DFT results

- α-cristobalite SiO2(101) with 4.9 single silanols per nm², band of the Zr-O stretch of OH bonded to Zr (mixed with the bend of OH bonded to Zr; 2 modes per cell) at the reacting site before the step Zr-O-H* + HfCl4 → Zr-O-HfCl3* + HCl (earlier: ZrCl4 binds at O-H and loses Cl as HCl, then H2O replaces the grafted group's Cl with OH, releasing HCl (three times)), 1.6 nm² cell: DFT (PBEsol) mean length of the stretching bonds 2.042 Å